Calculated properties

Formula; Case; Theory; Remark; Zirconium 3d5/2 core-electron binding energy shift (ΔCEBE) from the same level in the substrate [eV]; Zr 3d5/2 final-state shift vs. the substrate line [eV]
clean m-ZrO₂(1̄11); "surface Zr atom (bonded to 6 O, and to O of the adsorbate; 1.4 Å below the adsorbate-free surface's top heavy atom; one of 3 alike) beside intact adsorbed W(CO)6, at a coverage of 0.75/nm²"; r²SCAN ΔSCF on r²SCAN+rVV10 geometries; "its lab check passed, but had no case like this; less sure, as electrons probably drifted into a level that the hole pulls down; less sure for a transition metal in a compound"; 0.01; -0.02